First-principles data

Task: estimate the DD-PBE0 on HSE06 geometries result for C_O in m-O₂Zr (charge +2, spin 1, on the O site with 3 Zr at a mean 2.09 Å, about C1 symmetry, nucleus: Zr with 6 O at 2.03 to 2.32 Å and 1 C at 2.44 Å, 2.44 Å from the atom with the most spin) (remark: this charge is never the stable one; the ground state is unsure).
Answer: C_Q(⁹¹Zr) -34.4 MHz and spin density integrated over the atom's Voronoi cell 0.083 electrons

Task: estimate the r2SCAN on HSE06 geometries result for Ti_Hf in HfO₄Zr [Pc, no. 7] (polar orthorhombic phase, Hf and Zr in alternate (001) planes, charge +1, spin 1/2, about C1 symmetry, nucleus: Zr with 7 O at 2.03 to 2.29 Å, 2.29 Å from the atom with the most spin) (remark: not checked against measurements; a lower, rearranged state exists).
Answer: C_Q(⁹¹Zr) -36.5 MHz

Task: estimate the PBEsol on HSE06 geometries result for Va_Si in zircon (O₄SiZr) (charge -1, spin 1/2, about C1 symmetry, nucleus: Zr with 8 O at 2.10 to 2.28 Å, 3.1 Å from the atom with the most spin) (remark: the state is in doubt).
Answer: C_Q(⁹¹Zr) -14.4 MHz and spin density integrated over the atom's Voronoi cell 0.007 electrons